compound; case; functional; remark; average defect-induced change in the initial-state O 1s binding energy of the same atoms [eV]
amorphous InGaZnO4 of low density (5.53 g/cm³); "16 non-hydroxyl O atoms (those within 4 Å of the defect) at an O vacancy holding two H (charge +2; as one H on metal and a hydroxyl; the missing O was bonded to 3 In and 1 Ga; nearest metals Ga at 1.9 Å, In at 2.3 Å, In at 2.4 Å, In at 2.6 Å and In at 3.5 Å)"; r²SCAN; "not checked against measurements; a learned potential made the glass; includes a lasting rearrangement of the glass; without the cell's charged background, about 0.2 eV higher per unit of positive charge"; 0.15